Simulation summary

According to DFT (PBEsol), Sn5 cluster adsorbed on clean TiN(100) (unreacted with the surface) (remark: the same calculation in r2SCAN+rVV10 missed its lab check; a larger cell may hold a lower, longer shape) has an energy of the heaped or upright form less the flat-lying form of 0.22 eV.

At the r2SCAN+rVV10 on rev-vdW-DF2 geometries level, an ordered monolayer of the alkyne C12H5F17 (R-C≡CH → RCC* + ½ H2, R = 1H,1H,2H,2H-perfluorodecyl) on clean Mo(110) (3.58 molecules per nm², 1 per cell) (remark: not checked against measurements) shows a ΔE_rxn per molecule (vs uncoated surface + gas, negative if favourable) of -4.57 eV and a bare-surface work function Φ0 of 4.76 eV.

At the r2SCAN+rVV10 level, the reaction SiHCl3(g) → SiCl3* + H* (dissociative adsorption) at two bonded surface atoms (bare Si and bare Si) on hydrogen-passivated silicon (110) surface outside the reaction site (1.25 nm² cell) (remark: this method missed its lab check on barriers) shows an energy barrier measured from the adsorbed state of 0.55 eV, a transition state energy with respect to the isolated reactants of 0.17 eV, a reverse barrier height Eb,rev of 2.46 eV and an effective energy barrier (largest climb from any state to any later state on the path) of 0.55 eV.

According to ωB97X-D3(BJ), the reactant complex of the gas-phase insertion WH2Cp2 + SiCl2 → WH(SiHCl2)Cp2 (singlet) has a r_W–H (bond cleaved in the reaction) of 1.73 Å, a MBO of the W–H bond that breaks in the reaction of 0.64, a r(W–Si) for the bond made in the reaction of 3.03 Å, a Mayer bond index of the W-Si bond that the reaction creates of 0.45, a r(Si–H) for the bond made in the reaction of 1.86 Å and a Mayer bond index of the Si-H bond that the reaction creates of 0.25.

At the r2SCAN ΔSCF on r2SCAN+rVV10 geometries level, a surface O atom (bonded to H and Si, and to Hf of the adsorbate; level with the adsorbate-free surface's top heavy atom) beside the adsorbed product of the step O-Hf(NEtMe)3* + O3 → O-Hf(NEtMe)2(NMeCHMe-OOOH)* (earlier: Hf(NEtMe)4 binds at O-H and loses NEtMe as HNEtMe) on α-cristobalite SiO2(101) slab with single (Q3) silanols at a coverage of 4.9 nm⁻² (coverage 0.61 per nm²) (remark: its lab check passed, but had no case like this; the product may have lower forms) shows an O 1s core-level binding energy (CLBE, from the surface's pre-adsorption vacuum level, aligned to one measured peak) of 538.90 eV, an O 1s relative binding energy (substrate line set to zero) of 0.93 eV, an initial-state contribution to the substrate-referenced oxygen 1s binding-energy shift of 0.81 eV and an O 1s XPS shift due to final-state effects, measured from the substrate's own peak of 0.12 eV.

At the RPBE//r2SCAN+rVV10 level, a full inhibitor layer of CF3C2H4SH (bound by CF3C2H4SH → C3H4SF3* + ½ H2) on bare W(110) (1.48 nm² cell, 6.1 molecules per nm²) (remark: r2SCAN+rVV10 missed its lab check on layers' densities and losses; its electronic state is in doubt) shows an average energy change of the reaction per molecule of -0.82 eV and an adsorption reaction energy of the weakest-bound molecule in the layer (negative = exothermic) of 0.29 eV.

At the ωB97M-V/SMD//B3LYP-D4 level, the second transition state in the aqueous cleavage of the Ge-O bond of GeCl(OH)2-OGeH3 (a cluster model of GeO2) by H3PO4 (3 further explicit waters, etchant at 1 mol/L, associative path; at this point: H transfer) shows a Wiberg bond order between the central Ge and the leaving O of 0.62, a partial charge on the central Ge from IAO population analysis of 1.62 e and an IAO partial charge of the leaving oxygen atom of -0.80 e.

According to DD-PBE0 on HSE06 geometries, a divacancy (V2) in diamond-cubic Ge (at the measured lattice, charge -3, spin 1/2, about C1 symmetry, nucleus: Ge with 3 Ge at 2.48 to 2.50 Å, 3.34 Å from the atom with the most spin) (remark: probably depends on the cell's size; sensitive to the k-mesh) has a site spin magnetisation (Voronoi-cell integration) of 0.029 electrons.

According to ωB97M-V/C-PCM//B3LYP-D4, the aqueous cleavage of the Si-C bond of Si(OH)3-CH2OH (a cluster model of a low-k film, as made or after a plasma) by F⁻ (3 further explicit waters, etchant at 1 mol/L, associative path) (remark: this method missed its lab check) has a maximum Gibbs energy rise from the reactants or any minimum to a later transition state at 25 °C of 127.2 kJ mol⁻¹ and a log10 of the Eyring rate constant per bond (s⁻¹) at 25 °C and 1 M etchant of -9.5.

According to r2SCAN+rVV10, wurtzite-type GaN with zinc substituted on 8.33% and tin on 8.33% of the cation sites (stress-free, one quasi-random Ga40Zn4Sn4N48 cell) has an effective coordination number of gallium of 4.0, a mean bond length at Ga sites of 1.947 Å, an effective coordination number of zinc of 4.0, a mean bond length at Zn sites of 2.027 Å, an effective coordination number of tin of 4.0 and a mean bond length at Sn sites of 2.049 Å.

According to optB88-vdW//r2SCAN+rVV10, (cyclopentadienyl)tris(dimethylamido)hafnium adsorbed on a full inhibitor layer of acetic acid (bound by AcOH → C2H3O2* + ½ H2; 7.6 per nm²), less one molecule per cell, on clean Ru(0001) (1.57 nm² cell) (remark: not checked against measurements) has a non-dissociative adsorption energy (negative if bound) of -0.81 eV.

According to LC-ωPBE-D3(BJ)/SMD//B3LYP-D4, the aqueous oxidation of the Si-H bond of Si(NH2)3-H (a cluster model of hydrogen-rich nitride or polysilazane) by H2O2 (3 further explicit waters, etchant at 1 mol/L, multistep oxidation) (remark: this method missed its lab check; the vibrations don't confirm a saddle) has a G(TS1) − G(separated reactants) for Si–O formation at 25 °C of 53.1 kJ mol⁻¹.

According to transition-state theory on HSE06-D3(BJ)//r2SCAN+rVV10, the reaction CH3* → CH2* + H* (decomposition of an adsorbed fragment; the group's H moves to a surface C atom that is two bonds from its site) at two neighbouring atoms of a step's edge (C-CH3 and bare C) on otherwise H-passivated 4H-SiC(0001) surface with bilayer-high steps (2.62 nm² cell) (remark: r2SCAN+rVV10 missed its lab check on barriers) has a log10(k/s⁻¹) at 1100 °C of 8.2, a log10(k/s⁻¹) at 1350 °C of 9.0 and a log10(k/s⁻¹) at 1600 °C of 9.5.

At the r2SCAN meta-GGA level, an O atom (bonded to 3 In and 1 Zn; 4.00 Å from the defect) at an O vacancy holding one H (charge -1; as H on metal; the missing O was bonded to 1 In, 1 Ga and 1 Zn; nearest metals Ga at 1.4 Å, In at 1.7 Å, Zn at 2.2 Å, Zn at 3.3 Å and In at 3.5 Å) in amorphous InGaZnO4 (remark: not checked against measurements; a learned potential made the glass; metals trap two of the electrons, and in HSE06 such forms are almost never as stable as charge +1; without the cell's charged background, about 0.2 eV higher per unit of positive charge; with the core hole its sign may differ) shows an O 1s binding energy shift in the initial-state approximation, relative to the O mean in the pristine film of 0.15 eV and an O 1s binding energy shift without final-state effects, relative to the same atom in the absence of the defect of 0.07 eV.

At the PBE0-D3(BJ)/SMD//B3LYP-D4 with no outer waters level, the aqueous-phase conversion of [Ge(OH)6]²⁻ to [Ge(C6H4O2)(OH)4]²⁻ with uptake of one C6H6O2 and release of 2 H2O (ligand, in any protonation state: catecholate) (remark: not checked against measurements, and ωB97M-V/SMD's mean absolute error on binding constants is 8.1 log units) shows a common logarithm of the reaction equilibrium constant at 25 °C of 13.7.

According to LAK on r2SCAN geometries, an O atom (bonded to 1 In and 3 Zn; 3.77 Å from the defect) at interstitial H (charge -1; as a hydroxyl; nearest metals Zn at 2.5 Å, Zn at 2.6 Å, In at 2.7 Å, In at 2.9 Å and Zn at 2.9 Å) in a-In–Ga–Zn–O with cation ratio In:Ga:Zn = 2:1:3 (remark: such values missed their lab check; a learned potential made the glass; it may ionize in a larger cell; metals trap two of the electrons, and in HSE06 such forms are almost never as stable as charge +1) has an oxygen-17 quadrupolar coupling C_Q of 2.29 MHz.